DFT results

a-InGaZnO4 model prepared by cooling at 3 K/ps, 14 O atoms (those within 4 Å of the defect) at an O vacancy holding one H (charge -1; as H on metal; the missing O was bonded to 2 In, 1 Ga and 1 Zn; nearest metals Zn at 1.7 Å, Ga at 1.7 Å, In at 2.0 Å, In at 2.3 Å and Zn at 3.2 Å) by r2SCAN (remark: not checked against measurements; a learned potential made the glass; it may ionize in a larger cell; metals trap two of the electrons, and in HSE06 such forms are almost never as stable as charge +1; without the cell's charged background, about 0.2 eV higher per unit of positive charge) → initial-state ⟨E_B(defect) − E_B(no defect)⟩ for the O 1s level of the same atoms -0.10 eV
amorphous 2:1:1 indium-gallium-zinc oxide, 99 O atoms, quenched structure 2, no defects by r2SCAN (remark: not checked against measurements; a learned potential made the glass) → average initial-state chemical shift in O 1s binding energy for the 14 atoms coordinated to 3 In and 1 Zn, with respect to the mean over all oxygen atoms 0.08 eV, average initial-state chemical shift in O 1s binding energy for the 6 atoms coordinated to 1 In and 2 Ga, with respect to the mean over all oxygen atoms -0.04 eV, avg. O 1s ΔBE vs. overall mean (initial state, 3 sites bonded to 1 In + 2 Ga + 1 Zn) 0.40 eV, avg. O 1s ΔBE vs. overall mean (initial state, 13 sites bonded to 1 In + 1 Ga + 1 Zn) -0.08 eV
amorphous 1:2:1 indium-gallium-zinc oxide, 15 O atoms (those within 4 Å of the defect) at an O vacancy holding one H (charge -1; as H on metal; the missing O was bonded to 3 Ga; nearest metals In at 1.6 Å, Zn at 1.7 Å, In at 2.6 Å, Ga at 2.7 Å and Zn at 3.9 Å) by r2SCAN (remark: not checked against measurements; a learned potential made the glass; metals trap two of the electrons, and in HSE06 such forms are almost never as stable as charge +1; without the cell's charged background, about 0.2 eV higher per unit of positive charge) → initial-state ⟨E_B(defect) − E_B(no defect)⟩ for the O 1s level of the same atoms -0.09 eV
amorphous In-Ga-Zn oxide (In:Ga:Zn = 3:1:2), 9 non-hydroxyl O atoms (those within 4 Å of the defect) at interstitial H (charge -1; as a hydroxyl; nearest metals Zn at 2.4 Å, Zn at 2.4 Å, Zn at 2.6 Å, In at 2.6 Å and In at 2.7 Å) by r2SCAN (remark: not checked against measurements; a learned potential made the glass; it may ionize in a larger cell; metals trap two of the electrons, and in HSE06 such forms are almost never as stable as charge +1; without the cell's charged background, about 0.2 eV higher per unit of positive charge) → initial-state ⟨E_B(defect) − E_B(no defect)⟩ for the O 1s level of the same atoms 0.00 eV
In-Zn-O in the amorphous phase (In:Zn at. ratio 1:5), 11 O atoms (those within 4 Å of the defect) at an O vacancy holding one H (charge -1; as H on metal; the missing O was bonded to 4 Zn; nearest metals Zn at 1.8 Å, Zn at 1.9 Å, Zn at 2.4 Å, Zn at 2.6 Å and Zn at 3.2 Å) by r2SCAN (remark: not checked against measurements; a learned potential made the glass; it may ionize in a larger cell; metals trap two of the electrons, and in HSE06 such forms are almost never as stable as charge +1; without the cell's charged background, about 0.2 eV higher per unit of positive charge) → initial-state ⟨E_B(defect) − E_B(no defect)⟩ for the O 1s level of the same atoms -0.07 eV
Al2O3 on Ge(001), model's 6 O atoms bonded to one Al and one Ge in the amorphous Al2O3 in a stack by PBEsol on HSE06 geometries (remark: atoms' shifts narrowly missed their lab check; one small model of the interface) → average initial-state oxygen 1s core-level binding energy shift with respect to the mean line position within the amorphous Al2O3 0.18 eV, minimum initial-state O 1s core-level shift relative to the mean line inside the amorphous Al2O3 -0.21 eV, highest initial-state O 1s CLS from the average line in the interior of the amorphous Al2O3 0.61 eV
amorphous 2:1:2 indium-gallium-zinc oxide, 11 O atoms (those within 4 Å of the defect) at an O vacancy (charge +2; the missing O was bonded to 2 In and 1 Zn; nearest metals In at 2.3 Å, In at 2.4 Å, Zn at 2.8 Å, In at 2.8 Å and In at 3.1 Å) by r2SCAN (remark: not checked against measurements; a learned potential made the glass; without the cell's charged background, about 0.2 eV higher per unit of positive charge) → initial-state ⟨E_B(defect) − E_B(no defect)⟩ for the O 1s level of the same atoms 0.23 eV
ZrO2 on SiO2/Si(001), model's 6 O atoms bonded to one Si and one Zr in the amorphous SiO2 on the channel's lower face in a stack by PBEsol on HSE06 geometries (remark: atoms' shifts narrowly missed their lab check; one small model of the interface; includes this model's interface dipole) → mean O 1s core-electron binding energy (CEBE) shift in the initial-state picture, relative to the mean CEBE inside the amorphous SiO2 atop the channel -0.64 eV, lowest initial-state O 1s binding energy relative to its average within the amorphous SiO2 film on the top face of the channel -0.75 eV, maximum initial-state O 1s core-level shift relative to the mean line inside the amorphous SiO2 on the upper face of the channel -0.51 eV
In-Zn-O in the amorphous phase (In:Zn at. ratio 5:1), 14 O atoms (those within 4 Å of the defect) at interstitial H (charge -1; as H on metal; nearest metals In at 1.9 Å, In at 1.9 Å, Zn at 2.8 Å, Zn at 2.9 Å and In at 3.1 Å) by r2SCAN (remark: not checked against measurements; a learned potential made the glass; usually not the lowest form at this charge; includes a lasting rearrangement of the glass; without the cell's charged background, about 0.2 eV higher per unit of positive charge) → initial-state ⟨E_B(defect) − E_B(no defect)⟩ for the O 1s level of the same atoms -0.04 eV
amorphous Al2O3 on amorphous In3GaZn2O8, model's 2 O atoms bonded to two Ga and two Zn in the amorphous In3GaZn2O8 in a stack by PBEsol on HSE06 geometries (remark: atoms' shifts narrowly missed their lab check; one small model of the interface) → average initial-state oxygen 1s core-level binding energy shift with respect to the mean line position within the amorphous In3GaZn2O8 0.68 eV, minimum initial-state O 1s core-level shift relative to the mean line inside the amorphous In3GaZn2O8 0.60 eV, highest initial-state O 1s CLS from the average line in the interior of the amorphous In3GaZn2O8 0.77 eV
amorphous 4:1:1 indium-gallium-zinc oxide, 13 O atoms (those within 4 Å of the defect) at interstitial H (charge -1; as H on metal; nearest metals In at 1.9 Å, In at 2.0 Å, Ga at 2.8 Å, In at 3.0 Å and In at 3.1 Å) by r2SCAN (remark: not checked against measurements; a learned potential made the glass; usually not the lowest form at this charge; without the cell's charged background, about 0.2 eV higher per unit of positive charge) → initial-state ⟨E_B(defect) − E_B(no defect)⟩ for the O 1s level of the same atoms -0.17 eV
amorphous 1:1:2 indium-gallium-zinc oxide, 18 non-hydroxyl O atoms (those within 4 Å of the defect) at an O vacancy holding two H (charge +2; as one H on metal and a hydroxyl; the missing O was bonded to 1 In, 1 Ga and 2 Zn; nearest metals In at 2.0 Å, Zn at 2.2 Å, Zn at 2.4 Å, Ga at 2.6 Å and Zn at 3.5 Å) by r2SCAN (remark: not checked against measurements; a learned potential made the glass; includes a lasting rearrangement of the glass; without the cell's charged background, about 0.2 eV higher per unit of positive charge) → initial-state ⟨E_B(defect) − E_B(no defect)⟩ for the O 1s level of the same atoms 0.02 eV
a-SiO2 between two W(110) contacts (1.8 extra O/nm²), model's 2 O atoms bonded to three W in the amorphous SiO2 in a stack by PBEsol on r2SCAN geometries (remark: atoms' shifts narrowly missed their lab check; one small model of the interface; the stack has a lower, rebuilt form; the shift's zero is unsure by a few tenths of an eV) → average O 1s binding energy shift without final-state screening, with zero at the mean line in amorphous SiO2 at a distance of 3 to 5.5 Å from the metal 0.52 eV, lowest O 1s binding energy shift in the initial-state approximation, relative to the average binding energy in amorphous SiO2 at 3–5.5 Å from the metal 0.48 eV, maximum initial-state O 1s core-level shift relative to the mean line in amorphous SiO2 3 to 5.5 Å from the metal 0.56 eV
In-Ga-O in the amorphous phase (In:Ga at. ratio 3:1), 16 O atoms (those within 4 Å of the defect) at an O vacancy holding one H (charge -1; as H on metal; the missing O was bonded to 4 In; nearest metals Ga at 1.6 Å, In at 2.2 Å, In at 2.3 Å, In at 2.6 Å and In at 3.7 Å) by r2SCAN (remark: not checked against measurements; a learned potential made the glass; it may ionize in a larger cell; metals trap two of the electrons, and in HSE06 such forms are almost never as stable as charge +1; without the cell's charged background, about 0.2 eV higher per unit of positive charge) → initial-state ⟨E_B(defect) − E_B(no defect)⟩ for the O 1s level of the same atoms -0.01 eV
La-doped HfO2/SiO2/Si(001), model's 9 O atoms bonded to two Hf and one La in the amorphous HfO2 in a stack by PBEsol on HSE06 geometries (remark: atoms' shifts narrowly missed their lab check; one small model of the interface; includes this model's interface dipole) → mean O 1s core-electron binding energy (CEBE) shift in the initial-state picture, relative to the mean CEBE inside the amorphous SiO2 atop the channel -0.93 eV, lowest initial-state O 1s binding energy relative to its average within the amorphous SiO2 film on the top face of the channel -1.24 eV, maximum initial-state O 1s core-level shift relative to the mean line inside the amorphous SiO2 on the upper face of the channel -0.70 eV
amorphous 1:1:4 indium-gallium-zinc oxide, 12 non-hydroxyl O atoms (those within 4 Å of the defect) at interstitial H (charge -1; as a hydroxyl; nearest metals Zn at 2.2 Å, Zn at 2.7 Å, In at 2.7 Å, Zn at 2.7 Å and Zn at 2.8 Å) by r2SCAN (remark: not checked against measurements; a learned potential made the glass; it may ionize in a larger cell; metals trap two of the electrons, and in HSE06 such forms are almost never as stable as charge +1; without the cell's charged background, about 0.2 eV higher per unit of positive charge) → initial-state ⟨E_B(defect) − E_B(no defect)⟩ for the O 1s level of the same atoms -0.13 eV
Al2O3 film on the In-terminated InP(001) substrate, model's 16 O atoms bonded to two Al and one In in the amorphous Al2O3 in a stack by PBEsol on HSE06 geometries (remark: atoms' shifts narrowly missed their lab check; one small model of the interface) → average initial-state oxygen 1s core-level binding energy shift with respect to the mean line position within the amorphous Al2O3 0.27 eV, minimum initial-state O 1s core-level shift relative to the mean line inside the amorphous Al2O3 -0.12 eV, highest initial-state O 1s CLS from the average line in the interior of the amorphous Al2O3 1.08 eV
amorphous ZrO2 layer between (001)-oriented TiN electrodes with an additional 5.2 oxygen atoms per square nanometre, model's 42 O atoms bonded to four Zr in the amorphous ZrO2 in a stack by PBEsol on r2SCAN geometries (remark: atoms' shifts narrowly missed their lab check; one small model of the interface; the shift's zero is unsure by a few tenths of an eV) → average O 1s binding energy shift without final-state screening, with zero at the mean line in amorphous ZrO2 at a distance of 3 to 5.5 Å from the metal 0.12 eV, lowest O 1s binding energy shift in the initial-state approximation, relative to the average binding energy in amorphous ZrO2 at 3–5.5 Å from the metal -0.23 eV, maximum initial-state O 1s core-level shift relative to the mean line in amorphous ZrO2 3 to 5.5 Å from the metal 0.49 eV
Ga-Zn-O in the amorphous phase (Ga:Zn at. ratio 1:2), 12 O atoms (those within 4 Å of the defect) at an O vacancy holding one H (charge -1; as H on metal; the missing O was bonded to 2 Ga and 2 Zn; nearest metals Ga at 1.8 Å, Zn at 2.6 Å, Zn at 2.8 Å, Zn at 3.3 Å and Zn at 3.4 Å) by r2SCAN (remark: not checked against measurements; a learned potential made the glass; metals trap two of the electrons, and in HSE06 such forms are almost never as stable as charge +1; includes a lasting rearrangement of the glass; without the cell's charged background, about 0.2 eV higher per unit of positive charge) → initial-state ⟨E_B(defect) − E_B(no defect)⟩ for the O 1s level of the same atoms -0.11 eV
amorphous 1:3:2 indium-gallium-zinc oxide, 16 O atoms (those within 4 Å of the defect) at an O vacancy holding one H (charge -1; as H on metal; the missing O was bonded to 2 Ga and 1 Zn; nearest metals Zn at 1.2 Å, Ga at 1.8 Å, Ga at 2.2 Å, Zn at 3.1 Å and Zn at 3.6 Å) by r2SCAN (remark: not checked against measurements; a learned potential made the glass; metals trap two of the electrons, and in HSE06 such forms are almost never as stable as charge +1; includes a lasting rearrangement of the glass; without the cell's charged background, about 0.2 eV higher per unit of positive charge) → initial-state ⟨E_B(defect) − E_B(no defect)⟩ for the O 1s level of the same atoms 0.03 eV
amorphous 5:1:3 indium-gallium-zinc oxide, 12 O atoms (those within 4 Å of the defect) at an O vacancy (charge +2; the missing O was bonded to 2 In, 1 Ga and 1 Zn; nearest metals In at 2.3 Å, In at 2.3 Å, Zn at 2.5 Å, Ga at 2.9 Å and In at 3.3 Å) by r2SCAN (remark: not checked against measurements; a learned potential made the glass; the structure isn't a minimum in HSE06; includes a lasting rearrangement of the glass; without the cell's charged background, about 0.2 eV higher per unit of positive charge) → initial-state ⟨E_B(defect) − E_B(no defect)⟩ for the O 1s level of the same atoms 0.09 eV
a-Al2O3 on a-InGaZn4O7, model's 6 O atoms bonded to two In and two Zn in the amorphous InGaZn4O7 in a stack by PBEsol on HSE06 geometries (remark: atoms' shifts narrowly missed their lab check; one small model of the interface) → average initial-state oxygen 1s core-level binding energy shift with respect to the mean line position within the amorphous InGaZn4O7 0.18 eV, minimum initial-state O 1s core-level shift relative to the mean line inside the amorphous InGaZn4O7 -0.47 eV, highest initial-state O 1s CLS from the average line in the interior of the amorphous InGaZn4O7 0.59 eV
Ga-Zn-O in the amorphous phase (Ga:Zn at. ratio 1:5), 11 non-hydroxyl O atoms (those within 4 Å of the defect) at interstitial H (charge +1; as a hydroxyl; nearest metals Zn at 2.3 Å, Zn at 2.4 Å, Zn at 2.5 Å, Zn at 2.7 Å and Zn at 2.7 Å) by r2SCAN (remark: not checked against measurements; a learned potential made the glass; includes a lasting rearrangement of the glass; without the cell's charged background, about 0.2 eV higher per unit of positive charge) → initial-state ⟨E_B(defect) − E_B(no defect)⟩ for the O 1s level of the same atoms -0.10 eV
amorphous Ga-Zn oxide (Ga:Zn = 2:1), 12 non-hydroxyl O atoms (those within 4 Å of the defect) at interstitial H (charge -1; as a hydroxyl; nearest metals Zn at 2.4 Å, Zn at 2.5 Å, Zn at 2.6 Å, Zn at 2.8 Å and Ga at 2.8 Å) by r2SCAN (remark: not checked against measurements; a learned potential made the glass; metals trap two of the electrons, and in HSE06 such forms are almost never as stable as charge +1; includes a lasting rearrangement of the glass; without the cell's charged background, about 0.2 eV higher per unit of positive charge) → initial-state ⟨E_B(defect) − E_B(no defect)⟩ for the O 1s level of the same atoms 0.00 eV